{"compound": "In5GaAsPSb4", "space_group": "Cm", "system": "+1% uniaxial strain along [100]", "method": "DFT-PBEsol", "strain energy [meV atom⁻¹]": 0.453, "uniaxial tensile stress (negative in compression) [GPa]": 0.475}